DFT results

Compound; Symmetry; System; Method; Remark; Result
Si2CGe(10-10); P63mc; 5.9-Å-thick slab; DFT (PBEsol); -; density of states within about 0.2 eV of the Fermi level 0.436 states/eV per atom
FePtNi(11-20); P3m1; 6.6-Å-thick slab; r2SCAN meta-GGA; -; "density of states within about 0.2 eV of the Fermi level 0.743 states/eV per atom; spin polarisation near the Fermi level -51.31 %; largest spin moment on one atom 3.247 μB"
TaS2; R-3m; nanosheet, 2L; DFT-LDA; -; density of states within about 0.2 eV of the Fermi level 0.495 states/eV per atom
AgAl5; C2/m; -; r2SCAN+rVV10; -; density of states within about 0.2 eV of the Fermi level 0.337 states/eV per atom
CoNiSi4(100); P4/nmm; 7.5-Å-thick slab; DFT (PBE); -; density of states within about 0.2 eV of the Fermi level 0.408 states/eV per atom
body-centered cubic Ta(110); -; 9.3-Å-thick slab; optB88-vdW; -; density of states within about 0.2 eV of the Fermi level 1.304 states/eV per atom
rock salt GeC(001); -; 6.5-Å-thick slab; WC; -; density of states within about 0.2 eV of the Fermi level 0.438 states/eV per atom
Mg2ZnPd; Fm-3m; -; DFT (PBE); -; "density of states within about 0.2 eV of the Fermi level 0.306 states/eV per atom; mean Fermi velocity 11.12 10⁵ m/s"
MnP-type ZrTe(010); Pnma; 9.3-Å-thick slab; DFT (PBEsol); -; density of states within about 0.2 eV of the Fermi level 0.687 states/eV per atom
ZrTi2N3; I4/mmm; -; DFT-LDA; -; density of states within about 0.2 eV of the Fermi level 0.389 states/eV per atom
Sc2SeTe2; R-3m; sheet, 1 layer; DFT-LDA; -; density of states within about 0.2 eV of the Fermi level 0.111 states/eV per atom
AgNiCuAl(110); P4mm; 8.2-Å-thick slab; r2SCAN meta-GGA; doubtful; density of states within about 0.2 eV of the Fermi level 0.466 states/eV per atom
FeB-type YNi; Pnma; -; DFT (PBE); -; density of states within about 0.2 eV of the Fermi level 0.752 states/eV per atom
Heusler TiCo2Mn; Fm-3m; (110) surface, 8.3 Å film; PW91; doubtful; "density of states within about 0.2 eV of the Fermi level 0.773 states/eV per atom; spin polarisation near the Fermi level -6.31 %; largest spin moment on one atom 3.351 μB"
B20 NiSi; P213; (001) surface, 13.4 Å film; DFT-LDA; -; density of states within about 0.2 eV of the Fermi level 0.357 states/eV per atom
W2MoGeSi5(010); Cm; 4.5-Å-thick slab; DFT (PBEsol); -; density of states within about 0.2 eV of the Fermi level 0.528 states/eV per atom
TiMoGe2Si2; C2; -; optB86b-vdW; -; density of states within about 0.2 eV of the Fermi level 0.459 states/eV per atom
antifluorite Mg2Pb(111); -; 15.9-Å-thick slab; PW91; -; density of states within about 0.2 eV of the Fermi level 0.083 states/eV per atom
Ni2Cu3Al5; Cm; (010) surface, 8.0 Å film; DFT (PBEsol); doubtful; density of states within about 0.2 eV of the Fermi level 0.441 states/eV per atom
IrCoGeSi(001); P21; 9.6-Å-thick slab; r2SCAN meta-GGA; -; density of states within about 0.2 eV of the Fermi level 0.712 states/eV per atom
NaFeAs(100); P4/nmm; 5.8-Å-thick slab; DFT (PBEsol); doubtful; density of states within about 0.2 eV of the Fermi level 1.155 states/eV per atom
CSi3(11-20); P3m1; 10.1-Å-thick slab; r2SCAN meta-GGA; -; density of states within about 0.2 eV of the Fermi level 0.133 states/eV per atom
WC-type VN(11-20); -; 8.1-Å-thick slab; WC; -; density of states within about 0.2 eV of the Fermi level 0.613 states/eV per atom
La; -; (0001)-oriented film, ~9 Å thick; WC; -; density of states within about 0.2 eV of the Fermi level 1.834 states/eV per atom
MnCu2; P-3m1; -; DFT-LDA; -; "density of states within about 0.2 eV of the Fermi level 0.979 states/eV per atom; mean Fermi velocity 3.511 10⁵ m/s"
NiCuAl2(110); P4/mmm; 4.1-Å-thick slab; DFT (PBE); -; density of states within about 0.2 eV of the Fermi level 0.361 states/eV per atom
CrB-type SrSi(100); -; 9.6-Å-thick slab; DFT (PBE); -; density of states within about 0.2 eV of the Fermi level 0.632 states/eV per atom
TlAuP2(11-20); R3m; 4.0-Å-thick slab; PBE+D3; -; density of states within about 0.2 eV of the Fermi level 0.497 states/eV per atom
In2PAs(11-20); R-3m; 5.9-Å-thick slab; DFT-LDA; -; density of states within about 0.2 eV of the Fermi level 0.799 states/eV per atom
WPb2(0001); P6222; 12.7-Å-thick slab; DFT (PBE); -; density of states within about 0.2 eV of the Fermi level 0.815 states/eV per atom
Pt2GeSi(001); P21/c; 11.0-Å-thick slab; DFT-LDA; -; density of states within about 0.2 eV of the Fermi level 0.356 states/eV per atom
Nb2CN(11-20); P3m1; 8.1-Å-thick slab; r2SCAN meta-GGA; -; density of states within about 0.2 eV of the Fermi level 0.490 states/eV per atom